At the hybrid DFT (HSE06) level, substitutional In next to substitutional Se in elemental silicon (charge 0, spin 1/2, about C3v symmetry, nucleus: Si with 4 Si at 2.35 to 2.36 Å, 5.82 Å from the atom with the most spin, mean of 6 alike) (remark: probably depends on the cell's size) shows a net spin on the atom (in its Voronoi cell) of 0.008 electrons, a net s spin on the atom (in its PAW sphere) of 0.002 electrons and a net p spin on the atom (in its PAW sphere) of 0.002 electrons.
At the r2SCAN on HSE06 geometries level, substitutional F on the O site next to substitutional Ti on the Zr site in monoclinic zirconium oxide (charge -1, spin 1, on the O site with 3 Zr at a mean 2.09 Å, about C1 symmetry, nucleus: Ti with 6 O at 2.14 to 2.29 Å and 1 F at 2.20 Å, part of the defect and with the most spin) shows a net spin on the atom (in its Voronoi cell) of 1.482 electrons.
At the DD-PBE0 on HSE06 geometries level, substitutional Ca on the Hf site next to H in an interstitial position in monoclinic hafnium dioxide (charge 0, spin 1/2, about C1 symmetry, nucleus: Hf with 7 O at 2.07 to 2.16 Å, 2.07 Å from the atom with the most spin) (remark: this charge is never the stable one) shows a net spin on the atom (in its Voronoi cell) of -0.018 electrons.
According to DD-PBE0 on HSE06 geometries, interstitial Mo in wurtzite GaN (P63mc) (charge +2, spin 1, about Cs symmetry, nucleus: Mo with 6 N at 2.08 to 2.43 Å and 5 Ga at 2.31 to 2.69 Å, part of the defect and with the most spin) has a net spin on the atom (in its Voronoi cell) of 1.445 electrons.
According to PBEsol on HSE06 geometries, Ag on Si's site in zinc-blende SiGe (F-43m) (an ordered alloy, charge 0, spin 1/2, about Cs symmetry, nucleus: Si with 4 Ge at 2.36 to 2.40 Å, 4.78 Å from the atom with the most spin) (remark: not the lowest state that a search found; not HSE06's ground state; may be spin-contaminated; sensitive to the k-mesh) has a net spin on the atom (in its Voronoi cell) of -0.004 electrons.
According to r2SCAN on HSE06 geometries, substitutional Al on the Si site next to Si on the C site in 4H-carborundum (P6_3mc) (4H polytype, charge 0, spin 1/2, on the quasi-cubic site of C and the quasi-cubic site of Si, about C3v symmetry, nucleus: C with 3 Si at 1.85 to 1.87 Å and 1 Al at 1.93 Å, 3.14 Å from the atom with the most spin, mean of 3 alike) has a net spin on the atom (in its Voronoi cell) of 0.062 electrons.
According to DD-PBE0 on HSE06 geometries, substitutional F on the O site next to substitutional F on the O site in hafnium zirconate (Pc) (polar orthorhombic phase, Hf and Zr in alternate (001) planes, charge +1, spin 1/2, on the O site with 1 Hf and 2 Zr at a mean 2.11 Å and the O site with 2 Hf and 1 Zr at a mean 2.11 Å, about C1 symmetry, nucleus: Hf with 7 O at 2.06 to 2.32 Å, 3.27 Å from the atom with the most spin) (remark: this charge is never the stable one) has a net spin on the atom (in its Voronoi cell) of 0.062 electrons.
At the DD-PBE0 on HSE06 geometries level, substitutional Al on the Si site next to substitutional Ti on the Hf site in zircon-type hafnium orthosilicate (charge 0, spin 1/2, about Cs symmetry, nucleus: Si with 4 O at 1.63 Å, 3.19 Å from the atom with the most spin) shows a net spin on the atom (in its Voronoi cell) of -0.001 electrons.
According to hybrid DFT (HSE06), substitutional Mg on the Al site next to substitutional O on the N site in aluminium nitride (charge +1, spin 1/2, about Cs symmetry, nucleus: Mg with 3 N at 1.98 to 2.21 Å and 1 O at 2.02 Å, part of the defect, 2.21 Å from the atom with the most spin) has a net spin on the atom (in its Voronoi cell) of 0.025 electrons, a net s spin on the atom (in its PAW sphere) of -0.004 electrons, a net p spin on the atom (in its PAW sphere) of 0.008 electrons and a net d spin on the atom (in its PAW sphere) of 0.005 electrons.
According to hybrid DFT (HSE06), substitutional N on the O site next to substitutional Si on the La site in hexagonal lanthanum(III) oxide (charge -1, spin 1/2, on the O site with 4 La at a mean 2.39 Å, about C1 symmetry, nucleus: La with 7 O at 2.32 to 2.74 Å, 6.71 Å from the atom with the most spin) (remark: this charge is never the stable one; the cell is far too small for this state) has a net spin on the atom (in its Voronoi cell) of 0.005 electrons, a net d spin on the atom (in its PAW sphere) of 0.003 electrons and a net f spin on the atom (in its PAW sphere) of 0.002 electrons.
According to hybrid DFT (HSE06), substitutional F on the O site next to a vacancy on the O sublattice in zircon (ZrSiO4) (charge 0, spin 1/2, about Cs symmetry, nucleus: Si with 2 O at 1.68 Å, with the most spin) (remark: this charge is never the stable one) has a net spin on the atom (in its Voronoi cell) of 0.348 electrons, a net s spin on the atom (in its PAW sphere) of 0.002 electrons, a net p spin on the atom (in its PAW sphere) of 0.131 electrons and a net d spin on the atom (in its PAW sphere) of 0.014 electrons.
At the hybrid DFT (HSE06) level, substitutional F on the O site next to substitutional Y on the Al site in alpha-aluminium oxide (R-3c) (charge 0, spin 1/2, about C1 symmetry, nucleus: F with 2 Al at 1.72 to 1.86 Å and 1 Y at 2.12 Å, part of the defect, 2.12 Å from the atom with the most spin) (remark: this charge is never the stable one) shows a net spin on the atom (in its Voronoi cell) of 0.114 electrons, a net s spin on the atom (in its PAW sphere) of 0.005 electrons and a net p spin on the atom (in its PAW sphere) of 0.029 electrons.